| Formula | Case | Method | Average Bader charge of Hf [e] | Average Bader charge of O [e] |
|---|---|---|---|---|
| P42/nmc tetragonal modification of HfO₂ | film constrained in plane to the (011) net of the polar phase, biaxially strained by 0%, in its own energetically favored orientation | r2SCAN+rVV10 | 2.74 | -1.37 |